formula	symmetry	case	method	number of unpaired electrons (q = +2)	number of unpaired electrons (q = -1)
Ba2NH	R-3m	K on Ba's site	r²SCAN with HSE06 band edges	1	0.00